Computed values

crystal, case, functional, remark, parent-crystal ΔE vs. bulk monoclinic (P21/c) [meV per cation]
vacuum-separated ZrO₂ (110) slab containing 6 cation planes and constructed from the tetragonal structure (space group P42/nmc), "top and bottom surfaces each with 1 H₂O added per 26 Å², Miller indices of the 3.6 × 3.6 × 5.2 Å cell", LDA on r2SCAN+rVV10 geometries, not checked against measurements, 54.7
vacuum-separated HfO₂ (100) slab containing 8 cation planes and constructed from the tetragonal structure (space group P42/nmc), "Miller indices referred to a 3.6 × 3.6 × 5.2 Å cell, NH substituted for O, 1 per 37 Å² surface cell on each side", PBEsol on r2SCAN+rVV10 geometries, not checked against measurements, 134.8